crystal	symmetry	case	functional	result
HfV2C2N	P3m1	on the lattice of HfTi2C2N	r2SCAN meta-GGA	mean density of states in a window of roughly ±0.2 eV centred on E_F 0.395 states/eV per atom; orientationally averaged unscreened plasma frequency 3.434 eV; Drude plasma frequency for light polarized in the basal plane 3.980 eV; c-axis Drude plasma frequency 1.922 eV; ρ_0λ averaged over transport directions 15.15 10⁻¹⁶ Ω m²; in-plane ρλ product 11.45 10⁻¹⁶ Ω m²
LuAu₄Sn	P6/mmm	-	DFT-LDA	mean density of states in a window of roughly ±0.2 eV centred on E_F 0.418 states/eV per atom